rhombohedral CaNi4O8 [R-3m], Fe(Ni) (site 1 of 2), 1 in 8 by r²SCAN+rVV10 → M_tot per cell 8 μ_B, highest spin moment of any atom 4.051 μ_B
monoclinic In2Si2O7 [C2/m], Co(In), 1 in 6 by r2SCAN meta-GGA → M_tot per cell 4 μ_B, highest spin moment of any atom 3.097 μ_B